Simulation summary

- HfNa₂GeSe₄ in #10: r2SCAN + SOC valence-band spin splitting 0.00 meV, valence-band spin-splitting strength αv 0.00 eV Å, energy separation of the spin-split conduction bands 0.00 meV, conduction-band spin-splitting coefficient α 0.00 eV Å
- NaCdIn2(PO4)3 in C2/c: r2SCAN + SOC valence-band spin splitting 0.00 meV, valence-band spin-splitting strength αv 0.00 eV Å, energy separation of the spin-split conduction bands 0.00 meV, conduction-band spin-splitting coefficient α 0.00 eV Å